Sr in Al8Ga28N36 was studied in HSE06 multiphonon capture (equal parabolas, linear coupling) plus radiative capture, where its log10 of the hole-capture rate coefficient equals -8.23 cm³/s. Within VASP (PBE+U), Mg-doped Al30In6N36 is found to have a log10 of the hole-capture rate coefficient of -5.67 cm³/s, a photoluminescence energy of 2.78 eV and a radiative electron capture coefficient of 0.364 10⁻¹³ cm³/s. Within VASP (PBE+U), Mg in GaN is found to have a log10 of the hole-capture rate coefficient of -4.39 cm³/s and a photoluminescence energy of 2.70 eV. Zn-doped Al10Ga26N36 was studied in VASP (PBE+U), where its log10 of the hole-capture rate coefficient equals -5.04 cm³/s and its radiative electron capture coefficient equals 0.636 10⁻¹³ cm³/s. Li–O in Al27Ga9N36 was studied in HSE06 multiphonon capture (equal parabolas, linear coupling) plus radiative capture, where its log10 of the hole-capture rate coefficient equals -6.56 cm³/s. Within HSE06 multiphonon capture (equal parabolas, linear coupling) plus radiative capture, As-doped Al22Ga14N36 is found to have a log10 of the hole-capture rate coefficient of -7.81 cm³/s. the Sr–O complex in Al6Ga30N36 was studied in HSE06 multiphonon capture (equal parabolas, linear coupling) plus radiative capture, where its log10 of the hole-capture rate coefficient equals -6.46 cm³/s.